compound & symmetry & functional & remark & result & experiment \\
\hline
hexagonal Y$_{3}$Pd$_{2}$CuAl$_{3}$ & #189 & r²SCAN & - & lightness (L*) 78; a* value 0.00; CIE 1976 b* coordinate 2; CIE 1976 a,b chroma 2 & - \\
tetragonal FeCoRhPt & #119 & r²SCAN & metallic, and in good metals electrons carry most of the heat & K/G 2.31; longitudinal acoustic velocity 5.07 km/s; transverse speed of sound 2.66 km/s; average speed of sound 2.97 km/s; Debye temperature 373 K; minimum lattice contribution to the thermal conductivity 1.0 W/(m·K) & - \\
Mg3HfPt4 & Pmma & r²SCAN & - & worst-axis resistivity scaling figure of merit ρ$_{0}$ × λ 23.6 ×10⁻¹⁶ Ω m² & - \\
tetragonal PbTeO$_{3}$ & #76 & r2SCAN with spin–orbit coupling & - & spin-orbit-induced spin splitting in the valence band 25 meV; CB spin splitting 58 meV; conduction-band spin-splitting coefficient α 0.66 eV Å & - \\
monoclinic LiGd$_{2}$RuO$_{6}$ & #14 & r²SCAN & - & computed smallest direct gap 1.37 eV & - \\
C16H13F6N5O & P1 & r2SCAN+rVV10 & - & V$_{zz}$ at the O nucleus -14.7 ×10²¹ V/m²; η$_{Q}$(O) 0.30; magnitude of the O quadrupole coupling constant 9.10 MHz; highest O NQR frequency 2.68 MHz & - \\
ZrSe3 & Cmcm & HSE & - & computed electronic band gap 1.00 eV & ZrSe3 (ZrSe3 type, P21/m): optical gap = 1.2 eV (optical absorption) \\
Tl3MnBr6 & P-1 & HSE & - & max abs(m) in Mn atomic spheres 4.47 Bohr magnetons & - \\
triclinic C$_{32}$H$_{34}$N$_{4}$O$_{2}$ & #2 & HSE & - & computed electronic band gap 1.93 eV & - \\
monoclinic K$_{2}$NpS$_{3}$ & #12 & r2SCAN+rVV10 shifted to the HSE06 gap & - & static index of refraction (electronic only) 2.13; ε$_{∞}$ 4.53; RI at 589 nm 2.26; long-wavelength Δn 0.156; birefringence Δn at 589 nm 0.256; direct absorption onset at α = 1 μm⁻¹ 2.63 eV & - \\
orthorhombic TaV$_{14}$Mo & #65 & r²SCAN & - & electronic density of states N(E$_{F}$) with SO coupling 1.28 per eV per atom & - \\
CsTiI3 & C2/c & r2SCAN+U+rVV10 shifted to the HSE06 gap & - & refractive index n at 16° from [100] (λ = 589 nm) 2.06; b-axis refractive index at 589 nm 2.07; refractive index at 15° from [001] at a wavelength of 589 nm 2.11 & - \\
tetragonal AgAu$_{5}$Ga & #123 & r²SCAN & - & ΔH$_{f}$ -0.09 eV atom⁻¹ & - \\
orthorhombic Sr$_{4}$PdPt$_{3}$ & #25 & r²SCAN & - & minimum palladium–platinum bond distance d$_{min}$ 2.74 Å; nearest-neighbour spacing d(Pt–Pt) 2.77 Å; minimum strontium–platinum bond distance d$_{min}$ 3.15 Å & - \\
hexagonal Ti$_{2}$Ni$_{12}$P$_{7}$ & #174 & r²SCAN & - & volume per atom 11.4 Å3/atom & - \\
orthorhombic Fe$_{3}$Rh$_{4}$Al & #47 & r²SCAN & - & interband ε$_{2}$ averaged over 800–2500 nm 24 & - \\
tetragonal V$_{2}$Co$_{2}$Pt & #127 & r²SCAN & - & worst-axis resistivity scaling figure of merit ρ$_{0}$ × λ 38.1 ×10⁻¹⁶ Ω m² & - \\
hexagonal Y$_{2}$PtAs$_{2}$ & #186 & r²SCAN & - & lightness (L*) 69; a* value 8; CIE 1976 b* coordinate 0.00; CIE 1976 a,b chroma 8 & - \\
trigonal TlBiMnF$_{6}$ & #163 & r2SCAN+U & - & average spin moment m$_{s}$ per Mn site including the moments it induces 5 Bohr magnetons & - \\
tetragonal Mg$_{2}$Pt$_{4}$ZnSi$_{3}$ & #115 & r²SCAN & - & real part of the dielectric function at 633 nm -8.5; optical dielectric constant (imaginary part, 633 nm) 18 & - \\
tetragonal Li$_{2}$SrThF$_{8}$ & #82 & r²SCAN & - & energy above the ground-state hull 16 meV/atom; crystal binding energy relative to isolated atoms 5.47 eV atom⁻¹; D$_{calc}$ 4.97 g cm⁻³; spin-orbit-corrected formation energy per atom -3.980 eV atom⁻¹ & - \\
SrPdPtGa5 & Imm2 & r²SCAN & - & volume per atom 18.8 Å3/atom & - \\
orthorhombic WMo$_{2}$ & #69 & r²SCAN & - & intraband plasma frequency 7.74 eV; v$_{F}$,rms 8.67 ×10⁵ m/s; ρ·λ 7.49 ×10⁻¹⁶ Ω m²; lowest Drude plasma frequency 7.36 eV; highest plasma frequency ω$_{p}$ in any direction 8.01 eV; ρλ along the most favorable axis 6.86 ×10⁻¹⁶ Ω m² & - \\
monoclinic MgZr$_{2}$F$_{10}$ & #15 & HSE & - & computed electronic band gap 8.24 eV & - \\